Calculated properties

With r2SCAN-D4/SMD//B3LYP-D4, we obtain for the aqueous oxidation of the Ge-H bond of GeH2(SiH3)-H (a cluster model of SiGe) by H2SO5 (3 further explicit waters, etchant at 1 mol/L, its parts already together, one-step oxidation) (remark: this method missed its lab check; the change with temperature is unreliable; B3LYP-D4 and ωB97M-V disagree, so the saddle may be misplaced; ωB97M-V's barriers for Ge and SiGe are far above those from measured etch rates) a log10 of the Eyring rate constant per bond (s⁻¹) at 80 °C and 1 M preassociated etchant of 0.7 and a log10 of the Eyring rate constant per bond (s⁻¹) at 130 °C and 1 M preassociated etchant of 1.2.

Calculations on the breaking of the Hf-O bond by aqueous F⁻ in hafnium silicate modeled as the cluster Hf(OSiH₃)₂(OH)-OSiH₃ (microsolvated by 3 extra waters, 1 mol/L etchant, metal binds the entering ligand first) with r2SCAN-D4/SMD//B3LYP-D4 (remark: this method missed its lab check; the change with temperature is unreliable; the metal has fewer neighbors than in many solids, so may react far more easily than its film; the metal may hold too few waters; ωB97M-V's barriers on metals are below measured ones; forms with a further bridge, which can be much lower, were left out) yield a log10 of the reaction rate per bond in 1/s from the Eyring equation at 80 °C with 1 M etchant of 3.9.

Calculations on Si–O bond cleavage in Si(OH)₂F-OSiH₃ (a cluster model of SiO₂) by HF₂⁻ in aqueous solution (2 added explicit waters, c(etchant) = 1 mol/L, along the associative path) with r2SCAN-D4/SMD//B3LYP-D4 (remark: this method missed its lab check; the change with temperature is unreliable; rough, as its top isn't a saddle) yield a log10 of the reaction rate per bond in 1/s from the Eyring equation at 80 °C with 1 M etchant of 8.0.

Calculations on the aqueous cleavage of the Ge-O bond of Ge(GeH3)3-OH (a cluster model of germanium) by F⁻ (3 added explicit waters, c(etchant) = 1 mol/L, along the associative path) with PBE0-D3(BJ)/SMD//B3LYP-D4 (remark: this method missed its lab check; the change with temperature is unreliable; rough, as its top isn't a saddle) yield a log10 of the reaction rate per bond in 1/s from the Eyring equation at 80 °C with 1 M etchant of -0.6.

With PBE0-D3(BJ)/SMD//B3LYP-D4, we obtain for the reaction of H₃O⁺(aq) with the ZrO₂ model cluster Zr(OH)₃-OZr(OH)₃ that hydrolyzes the Zr–O bond (2 more waters included explicitly, 1 mol dm⁻³ etchant, proceeds by hydrolysis) (remark: this method missed its lab check; the change with temperature is unreliable; the metal has fewer neighbors than in many solids, so may react far more easily than its film; the metal may hold too few waters; ωB97M-V's barriers on metals are below measured ones; forms with a further bridge, which can be much lower, were left out) a log10 of the reaction rate per bond in 1/s from the Eyring equation at 80 °C with 1 M etchant of 7.0 and a log10 of the reaction rate per bond in 1/s from the Eyring equation at 160 °C with 1 M etchant of 8.1.

Calculations on the aqueous cleavage of the Si-O bond of SiF-O at a corner of the cube Si8O12, whose other corners bear H (a cluster model of SiO2) by F⁻ (3 added explicit waters, c(etchant) = 1 mol/L, along the associative path) with PBE0-D3(BJ)/SMD//B3LYP-D4 (remark: this method missed its lab check; the change with temperature is unreliable) yield a log10 of the reaction rate per bond in 1/s from the Eyring equation at 80 °C with 1 M etchant of 0.6.

Calculations on the SiF₃-CH₂OH cluster (modelling a low-k film, as deposited or after a plasma) undergoing H₃O⁺-assisted hydrolysis of its Si-C bond in water (3 added explicit waters, c(etchant) = 1 mol/L, along the associative path) with ωB97M-V/C-PCM//B3LYP-D4 (remark: this method missed its lab check; the change with temperature is unreliable; probably too high, as the hydronium must stay beside the bond) yield a log10 of the reaction rate per bond in 1/s from the Eyring equation at 80 °C with 1 M etchant of -16.3 and a log10 of the reaction rate per bond in 1/s from the Eyring equation at 160 °C with 1 M etchant of -13.0.

Calculations on the aqueous oxidation of the Si-As bond of SiF3-AsH2 (a cluster model of arsenic-doped silicon) by H2O2 (3 more waters included explicitly, 1 mol dm⁻³ etchant, oxidation proceeds stepwise) with ωB97M-V/C-PCM//B3LYP-D4 (remark: this method missed its lab check; the change with temperature is unreliable) yield a log10 of the reaction rate per bond in 1/s from the Eyring equation at 80 °C with 1 M etchant of 0.0.

With ωB97M-V/C-PCM//B3LYP-D4, we obtain for HO₂⁻-mediated Si–H bond oxidation of the Si model cluster Si(SiH₃)₃–H in water (4 more waters included explicitly, 1 mol dm⁻³ etchant, oxidation proceeds stepwise) (remark: this method missed its lab check; the change with temperature is unreliable; probably too high, as this functional overestimates saddles with a long O-O bond) a log10 of the reaction rate per bond in 1/s from the Eyring equation at 80 °C with 1 M etchant of -2.1.

Calculations on H₃PO₄-induced splitting of In(OH)₂(H₂O)-OIn(OH)₂(H₂O) (In₂O₃ model cluster) at its In–O bond under aqueous conditions (microsolvated by 3 extra waters, 1 mol/L etchant, metal binds the entering ligand first) with r2SCAN-D4/SMD//B3LYP-D4 (remark: this method missed its lab check; the change with temperature is unreliable; the metal has fewer neighbors than in many solids, so may react far more easily than its film; the metal may hold too few waters; ωB97M-V's barriers on metals are below measured ones; forms with a further bridge, which can be much lower, were left out) yield a log10 of the reaction rate per bond in 1/s from the Eyring equation at 80 °C with 1 M etchant of 6.2 and a log10 of the reaction rate per bond in 1/s from the Eyring equation at 160 °C with 1 M etchant of 7.5.

With DLPNO-CCSD(T)/CBS//B3LYP-D4 plus ωB97M-V/SMD solvation, we obtain for H₃O⁺-promoted hydrolysis of the Si–F bond of Si(OH)₃-F in aqueous acid (1 additional explicit water molecule(s), etchant 1 mol/L, associative pathway) (remark: this method missed its lab check; the change with temperature is unreliable; with so few waters the barrier may be far off) a log10 of the reaction rate per bond in 1/s from the Eyring equation at 80 °C with 1 M etchant of -5.8 and a log10 of the reaction rate per bond in 1/s from the Eyring equation at 160 °C with 1 M etchant of -3.7.

Calculations on HF-induced splitting of Si(OH)F₂-OSiH₃ (SiO₂ model cluster) at its Si–O bond under aqueous conditions (no added explicit waters, c(etchant) = 1 mol dm⁻³, via an associative pathway) with r2SCAN-D4/SMD//B3LYP-D4 (remark: this method missed its lab check; the change with temperature is unreliable) yield a log10 of the reaction rate per bond in 1/s from the Eyring equation at 80 °C with 1 M etchant of -0.8.

Calculations on Si–Ge bond cleavage in Si(GeH₃)(OH)₂-GeH₃ (a cluster model of SiGe) by OH⁻ in aqueous solution (no added explicit waters, c(etchant) = 1 mol dm⁻³, via an associative pathway) with LC-ωPBE-D3(BJ)/SMD//B3LYP-D4 (remark: this method missed its lab check; the change with temperature is unreliable; with so few waters the barrier may be far off; ωB97M-V's barriers for Ge and SiGe are far above those from measured etch rates) yield a log10 of the reaction rate per bond in 1/s from the Eyring equation at 80 °C with 1 M etchant of 4.1.